| Formula | Space group | System | Theory | Remark | Result |
|---|---|---|---|---|---|
| K2AuH5 | I4mm | - | HSE06 | - | E_f -0.16 eV per atom |
| cubic Al3Sn | Pm-3m | - | r2SCAN | - | density of states N(E) averaged over approximately EF ± 0.2 eV 0.400 states/eV per atom; ħω_p (directional average) 11.80 eV; (ρλ)_avg over directions 5.662 10⁻¹⁶ Ω m² |
| rhombohedral ordered KSn0.5Ge0.5Br3 | R3 | on the lattice of Ag2SnGeBr6 | PBEsol | - | calculated Eg (direct) 0.272 eV |
| tetragonal CaAuZn2Si | I4mm | -3.6% uniaxial strain along [100] | LDA | without LO-TO splitting | highest Γ-point phonon frequency 364 cm⁻¹ |